Computed values

MACE-MPA-0 (machine-learned potential) gives Eu2FeH6 (space group Fm-3m) (+1% biaxial strain in the (001) plane) an E(ε) − E(0) of 0.906 meV per atom and a mean in-plane normal stress in the tension-positive convention of 1.365 GPa.
SCAN0 predicts that KLiZnTe2 (space group P3m1) has a calculated minimum direct band gap of 2.547 eV.